formula & symmetry & functional & result & experiment \\
\hline
CaGeP$_2$S$_6$ & P2$_1$ & r2SCAN & high-frequency dielectric constant 6.17 & - \\
TmIr$_{3}$B$_{2}$ & P6/mmm & r2SCAN & mean linear thermal expansion coefficient at 300 K within the full quasi-harmonic approximation (r2SCAN) 10.2 ×10⁻⁶ K⁻¹; degree of cancellation of the positive thermal expansivity contribution by negative-γ phonon modes at T = 300 K (r2SCAN meta-GGA) 0.0 % & - \\
Zr5Sb3P & P63/mcm & r2SCAN & calculated band-gap energy 0.0 eV & - \\
ZrSc$_2$S$_4$ & Cmmm & r2SCAN & mean atomic volume 20 Å³/atom & - \\
K$_3$LiCa$_4$B$_4$O$_{12}$ & R3 & r2SCAN & formation enthalpy -2.7 eV per atom & - \\
CaHAsO$_4$ & P1 & r2SCAN & highest longitudinal piezoelectric stress constant 0.39 C/m²; piezoelectric charge coefficient d$_{33}$ along the direction of its maximum 3.4 pC/N; largest g$_{33}$ over all crystal orientations 48.7 mV m/N; largest shear piezoelectric strain constant 4.4 pC/N; hydrostatic piezoelectric coefficient d$_h$ 2.6 pC/N; largest squared coupling factor of the longitudinal thickness mode 1.5 % & - \\
γ-MgH2 & Pbcn & r2SCAN & mass density 1.47 g/cm^3; energy relative to competing phases -263 meV/atom; atomisation energy per atom 2.39 eV per atom & MgH2 (P42/mnm): density = 1.4 g/cm³, cohesive energy = 658.3 kJ/mol (enthalpy of atomisation at 298 K) \\
Mo$_6$InSe$_8$ Chevrel phase & - & r2SCAN & fraction of incident solar radiation absorbed by a flat surface 61 %; visible light transmission (VLT) at 200 nm film thickness 0.0 %; ω$_p$,mid/ω$_p$,max (principal values) 0.90; reflectivity at 555 nm 42 %; plasmonic quality factor −ε$_1$/ε$_2$ at 555 nm 0.00; variation of reflectance R with polarisation at 555 nm 4 points & - \\
elpasolite InNaCs$_2$F$_6$ & - & HSE06 & magnetization M 0.0 μ_B/atom & - \\
BiRhCa & F$\bar{4}$3m & r2SCAN & mean atomic volume 25 Å³/atom & - \\
Sr2H2IBr & P21/m & r2SCAN & electronic contribution to the dielectric constant from r2SCAN 3.90 & - \\
AlRbCs$_2$Cl$_6$ & Fm$\bar{3}$m & r2SCAN & mean atomic volume 32 Å³/atom & - \\
SnAl$_2$InLa$_2$ & Imm2 & r2SCAN & energy relative to competing phases 4 meV/atom; total DOS at the Fermi energy 0.34 per eV per atom & - \\
InTi$_2$C & P6$_3$/mmc & r²SCAN with the coupling to phonons & r2SCAN Sommerfeld coefficient 2.97 mJ/(mol K²) & - \\
NaCs$_2$SbF$_6$ & Fm$\bar{3}$m & r2SCAN & magnetization M 0.0 μ_B/atom & - \\
SnKGeH & P3m1 & HSE06 & calculated band-gap energy 1.0 eV & - \\
CsClF$_2$ & R$\bar{3}$m & HSE06 & magnetization M 0.0 μ_B/atom & - \\
SbOBr & Cmcm & HSE06 & calculated direct band gap 1.62 eV & - \\
cubic GaSb & - & r²SCAN+rVV10 & low-frequency dielectric constant 16 & static permittivity = 15 (zincblende) \\
CsRbAuF & Cmcm & r²SCAN+rVV10 & magnetization M 0.0 μ_B/atom & - \\
Hf$_2$CBi & P6$_3$/mmc & r2SCAN & phonon-limited resistivity at 300 K along the most conductive direction (r2SCAN) 14.57 uOhm cm & - \\
OsSrO$_3$ & Pnma & r2SCAN & mean atomic volume 12 Å³/atom & - \\
Zn$_2$PO$_4$ & P$\bar{1}$ & r2SCAN & magnetization M 0.0 μ_B/atom & - \\
KGeBrF$_2$ & P2$_1$/m & r²SCAN+rVV10 & mean atomic volume 23 Å³/atom & - \\